{"formula": "PtGeSe", "sg": "Pca21", "xc": "r2SCAN", "effective mass of electrons [mₑ]": 0.19}
{"formula": "LaI5", "sg": "P21/m", "xc": "r²SCAN+rVV10", "effective mass of electrons [mₑ]": 1.46}
{"formula": "Cd4AsSe2Cl", "sg": "Pmn21", "xc": "r2SCAN", "effective mass of electrons [mₑ]": 0.13}
{"formula": "Cs2AgGeCl5", "sg": "Cm", "xc": "r2SCAN", "effective mass of electrons [mₑ]": 0.54}
{"formula": "KNa2BN2", "sg": "I4/mmm", "xc": "r2SCAN", "effective mass of electrons [mₑ]": 0.45}
{"formula": "InSnSeCl", "sg": "Pmn21", "xc": "r2SCAN", "effective mass of electrons [mₑ]": 0.21}
{"formula": "NaBiS2", "sg": "P4/nmm", "xc": "r²SCAN+rVV10", "effective mass of electrons [mₑ]": 0.19}
{"formula": "ordered TlI0.5Br0.5", "sg": "Cmcm", "xc": "r²SCAN+rVV10", "effective mass of electrons [mₑ]": 0.42}
{"formula": "BS", "sg": "P-3m1", "xc": "r²SCAN+rVV10", "effective mass of electrons [mₑ]": 0.46}
{"formula": "Li3VSe4", "sg": "P-43m", "xc": "r2SCAN", "effective mass of electrons [mₑ]": 2.59}
{"formula": "TaMoSe3Br", "sg": "P3m1", "xc": "r²SCAN+D4", "effective mass of electrons [mₑ]": 0.77}
{"formula": "B3 BeS", "xc": "r2SCAN", "effective mass of electrons [mₑ]": 0.37}
{"formula": "K3Ag3Bi2", "sg": "R-3m", "xc": "r²SCAN+rVV10", "effective mass of electrons [mₑ]": 0.26}
{"formula": "Hg2SeBr2", "sg": "I-4m2", "xc": "r²SCAN+D4", "effective mass of electrons [mₑ]": 0.16}
{"formula": "RbPb4CuTe5", "sg": "I-4", "xc": "r2SCAN", "effective mass of electrons [mₑ]": 0.34}
{"formula": "Pb2Si5N8", "sg": "Pmn21", "xc": "r2SCAN", "effective mass of electrons [mₑ]": 0.54}
{"formula": "NaMgSb", "sg": "Pnma", "xc": "r2SCAN", "effective mass of electrons [mₑ]": 0.51}
{"formula": "InCl", "sg": "Cmcm", "xc": "r²SCAN+rVV10", "effective mass of electrons [mₑ]": 0.38}
{"formula": "TlInS2", "sg": "I4/mcm", "xc": "r2SCAN", "effective mass of electrons [mₑ]": 0.42}
{"formula": "InAl2N3", "sg": "Cmc21", "xc": "r2SCAN", "effective mass of electrons [mₑ]": 0.28}
{"formula": "ZnIn2Te4", "sg": "I-4", "xc": "r²SCAN+rVV10", "effective mass of electrons [mₑ]": 0.16}
{"formula": "BaPb2V2O8", "sg": "R-3m", "xc": "r2SCAN", "effective mass of electrons [mₑ]": 1.44}
{"formula": "Li2BeSbH", "sg": "R3m", "xc": "r2SCAN", "effective mass of electrons [mₑ]": 0.41}
{"formula": "InAlSe3", "sg": "Cmc21", "xc": "r²SCAN+rVV10", "effective mass of electrons [mₑ]": 0.23}
{"formula": "AgFeSe2", "sg": "Pmc21", "xc": "r2SCAN", "effective mass of electrons [mₑ]": 2.95}
{"formula": "Tl2MoSe4", "sg": "I-42m", "xc": "r2SCAN", "effective mass of electrons [mₑ]": 1.04}
{"formula": "Ag2BrCl", "sg": "P4mm", "xc": "r2SCAN", "effective mass of electrons [mₑ]": 0.26}
{"formula": "LiCuTeBr6", "sg": "R3", "xc": "r²SCAN+D4", "effective mass of electrons [mₑ]": 3.23}
{"formula": "CdI2-type GeI2", "xc": "r2SCAN", "effective mass of electrons [mₑ]": 0.36}
{"formula": "Al2Ge2O7", "sg": "C2/m", "xc": "r2SCAN", "effective mass of electrons [mₑ]": 0.37}
{"formula": "BiInO3", "sg": "Pnma", "xc": "r2SCAN", "effective mass of electrons [mₑ]": 0.68}
{"formula": "MoO3", "sg": "I4mm", "xc": "r²SCAN+D4", "effective mass of electrons [mₑ]": 0.27}